CdZn₂PBr₃ (#6)
functional: evGW@r²SCAN
computed electronic band gap: 3.56 eV

TeSeO₆ (#148), +2.4% uniaxial strain along [0001]
functional: DFT-r2SCAN
computed electronic band gap: 1.37 eV

AuCd₄ (#139)
functional: SCAN+rVV10
computed electronic band gap: 0.00 eV

Ba2ZnCd (Fm-3m)
functional: DFT-r2SCAN
computed electronic band gap: 0.00 eV